Calculated properties

Q: What does r²SCAN give for V₂RhGa [I4/mmm, No. 139]?
A: The shear modulus is 94.7 GPa, the Young's modulus (Y) is 246 GPa, the Poisson's ratio ν is 0.30, the mass per unit volume is 8.48 g cm⁻³, the B is 201 GPa and the Ranganathan–Ostoja-Starzewski anisotropy index is 0.86.

Task: estimate the r²SCAN result for Na₄Sc₃VSe₈ [R3̄m, No. 166].
Answer: mean atomic volume 22.5 Å³/atom